monoclinic ZrO2(-111) hydroxylated to 4.5 bridged OH groups/nm², surface Zr atom (bonded to 6 O, and to Cl of the adsorbate; 1.6 Å below the adsorbate-free surface's top heavy atom; one of 2 alike) beside intact adsorbed HfCl4, adsorbate coverage of 0.75 per nm²; PBEsol ΔSCF on r2SCAN+rVV10 geometries (remark: its lab check passed, but had no case like this; a bond of the surface opens; less sure for a transition metal in a compound); core-level Zr 3d5/2 binding-energy shift (relative to the substrate's own line): 0.12 eV